Computed values

Sc<sub>3</sub>Fe<sub>2</sub>AlO<sub>9</sub> (space group #65) | GGA-PBEsol | crystal density: 4.800 g/cm³ | nearest-neighbor distance averaged over all atoms: 1.902 Å | lattice parameter along the a axis: 5.087 Å | b lattice parameter: 15.62 Å | c lattice constant: 3.635 Å | average of the 12 shortest interatomic distances from the Sc site: 2.558 Å
SnCrMoSe<sub>6</sub> (space group #156) | rev-vdW-DF2 | volume per atom: 22.0 Å³/atom
CoPt3Si4 (space group Pm), +0.5% biaxial strain in the (001) plane | r²SCAN | volume per atom: 14.2 Å³/atom
Pb<sub>2</sub>HfTiO<sub>6</sub> (space group #25), +0.8% (001) biaxial strain | MS2 (remark: doubtful) | hole eff. mass (directional harmonic avg.): 0.546 m_e
WMo (space group #40) | rSCAN | calculated bandgap energy: 0.00 eV
PtCu<sub>4</sub> (space group #71), +1.6% (001) biaxial strain | EAM (force field) (remark: doubtful: it relaxed to a cell whose proportions differ from the given one's by over 8%) | E<sub>strain</sub>: 4.436 meV per atom | direction-averaged in-plane stress σ<sub>ip</sub> (positive for tension): 3.622 GPa
GaSc<sub>4</sub>N<sub>5</sub> (space group #87) | PET-MAD-S 1.6 (machine-learned potential) (remark: without LO-TO splitting) | top zone-centre optical mode: 576 cm^-1
MnFeCo<sub>2</sub>Ni<sub>4</sub> (space group #25) | GGA-PBE | D(E) averaged from about 0.2 eV below to about 0.2 eV above E<sub>F</sub>: 0.964 states/eV per atom | DOS spin polarization near E<sub>F</sub>: -29.72 % | maximum atom-resolved spin moment: 3.063 μB